Calculated properties

1. paramontroseite vanadium(IV) oxide, (001) in-plane biaxial strain of +2%, no out-of-plane cell relaxation: PBEsol+U maximum site-projected spin moment 1.091 μB